PBE run on orthorhombic TiVO4 in Cmmm, #65, (010) slab, 13.2 Å film finished: density of states within about 0.2 eV of the Fermi level = 0.372 states/eV per atom, spin polarisation near the Fermi level = 99.96 %, largest spin moment on one atom = 1.085 μB
LDA run on monoclinic Si2CGe in Cm, #8, (010) slab, 5.1 Å film finished: density of states within about 0.2 eV of the Fermi level = 0.402 states/eV per atom
r2SCAN run on cubic LiBeIrCu in F-43m, #216, (110) slab, 9.8 Å film finished: density of states within about 0.2 eV of the Fermi level = 0.306 states/eV per atom
r2SCAN run on cubic Cu in Fm-3m, #225, (111) slab, 12.4 Å film finished: density of states within about 0.2 eV of the Fermi level = 0.296 states/eV per atom